Computed values

calcium platinum oxide (Ca2Pt3O8) in R-3m / DFT-r2SCAN / total magnetic moment per atom: 0.00 Bohr magnetons per atom
Fe-Co-Ga compound Fe4CoGa in P3m1 / DFT-r2SCAN / total magnetic moment per atom: 2.11 Bohr magnetons per atom
SrPd in Cmcm / DFT-r2SCAN / total magnetic moment per atom: 0.00 Bohr magnetons per atom
Zr-Be compound ZrBe2 in P6/mmm / DFT-r2SCAN / total magnetic moment per atom: 0.00 Bohr magnetons per atom
lanthanum scandium oxide (La3ScO6) in R-3 / DFT-r2SCAN / total magnetic moment per atom: 0.00 Bohr magnetons per atom
SrSbF5 in Pbcm / DFT-r2SCAN / total magnetic moment per atom: 0.00 Bohr magnetons per atom
calcium cobalt silicide (CaCo2Si2) in I4/mmm / DFT-r2SCAN / total magnetic moment per atom: 0.00 Bohr magnetons per atom
LiCaI3 in P21/m / r²SCAN+rVV10 / total magnetic moment per atom: 0.00 Bohr magnetons per atom
zirconium nickel phosphide (ZrNi4P2) in P42/mnm / DFT-r2SCAN / total magnetic moment per atom: 0.00 Bohr magnetons per atom
RbNaZn3O4 in Cm / DFT-r2SCAN / total magnetic moment per atom: 0.00 Bohr magnetons per atom
W-Ru-Zn compound WRu2Zn in Fm-3m / DFT-r2SCAN / total magnetic moment per atom: 0.00 Bohr magnetons per atom
Rb2Se2 in P-62m / DFT-r2SCAN / total magnetic moment per atom: 0.00 Bohr magnetons per atom